Simulation summary

Task: estimate the PBEsol+D3(BJ) result for AsGaSe2Te [R3m, no. 160].
Answer: calculated band-gap energy 0.00 eV

Task: estimate the vdW-DF-cx result for barium titanium tantalum oxide (Ba2TiTaO6) [P4/mmm, no. 123] (-0.75% biaxial strain in the (001) plane).
Answer: calculated band-gap energy 0.00 eV

Task: estimate the SCAN result for scandium gallium nitride (Sc2GaN3) [P-3m1, no. 164] (+1% biaxial strain in the (0001) plane).
Answer: calculated band-gap energy 1.21 eV

Q: What does GW (G0W0@PBE) give for SnSi2O6 [C2]?
A: The calculated band-gap energy is 6.09 eV.

Q: What does PBE give for hafnium tungsten vanadium carbide (HfWVC3) [P-3m1, no. 164] (at 15 GPa)?
A: The calculated band-gap energy is 0.00 eV.

Q: What does WC give for Ti3NiSi4 [Pm] (+1.5% uniaxial strain along [010])?
A: The calculated band-gap energy is 0.00 eV.

Task: estimate the PBE result for the Ru-Co-Ni compound RuCoNi2 [C2/m, no. 12].
Answer: calculated band-gap energy 0.00 eV

Task: estimate the HSE06 result for tin lead silicide (Sn3Pb3Si2) [P3m1, no. 156] (+2% uniaxial strain along [1-100]) (remark: doubtful: the step to a band edge, which was taken from another method's bands, may not hold here).
Answer: calculated band-gap energy 0.00 eV

Task: estimate the GW (G0W0@PBE) result for MoAsBr [R3m, no. 160] (at 2 GPa).
Answer: calculated band-gap energy 0.59 eV

Task: estimate the HSE06 result for strontium scandium niobium oxide (Sr2ScNbO6) [P4/mmm, no. 123].
Answer: calculated band-gap energy 1.91 eV

Q: What does PBE give for Hf4Ti2C3N3 [Pm, no. 6]?
A: The calculated band-gap energy is 0.00 eV.

Task: estimate the LDA result for ScBP2 [P-3m1, no. 164] (+0.75% uniaxial strain along [0001]).
Answer: calculated band-gap energy 0.00 eV

Q: What does PBEsol give for Cu2AsCl [P3m1]?
A: The calculated band-gap energy is 0.00 eV.

Q: What does HSEsol give for barium strontium oxide (BaSrO2) [R-3m, no. 166]?
A: The calculated band-gap energy is 3.95 eV.

Q: What does r2SCAN give for hafnium titanium molybdenum silicide (HfTiMo2Si8) [Pm, no. 6] (-0.8% biaxial strain in the (100) plane)?
A: The calculated band-gap energy is 0.00 eV.

Q: What does HSE06@PBE give for Ba2Sb2O5 [P21/c]?
A: The calculated band-gap energy is 2.64 eV.

Task: estimate the r2SCAN result for Fe3CoB4 [Pm] (+2% uniaxial strain along [001], other dimensions held).
Answer: calculated band-gap energy 0.00 eV

Q: What does PBE0@PBE give for Mg2ZnO3 [I4/mmm]?
A: The calculated band-gap energy is 5.05 eV.

Q: What does GW (G0W0@PBEsol) give for CuAu-I GaAlAs2?
A: The calculated band-gap energy is 1.82 eV.

Q: What does PBE give for NbNi3 [I4/mmm] (on the lattice of VNi3)?
A: The calculated band-gap energy is 0.00 eV.

Task: estimate the PBEsol result for the V-Mn-Zn compound VMnZn6 [P4/mmm, no. 123] (-2.4% biaxial strain in the (001) plane) (remark: doubtful).
Answer: calculated band-gap energy 0.00 eV

Task: estimate the PBEsol result for indium gold selenide (In3Au5Se4) [C2/m, no. 12].
Answer: calculated band-gap energy 0.00 eV

Task: estimate the r2SCAN0 result for gallium indium arsenide (Ga5InAs6) [P3m1, no. 156].
Answer: calculated band-gap energy 1.78 eV

Q: What does PBE0@PBE give for magnesium cadmium zinc sulfide (Mg3Cd2Zn3S8) [Cmm2, no. 35]?
A: The calculated band-gap energy is 3.98 eV.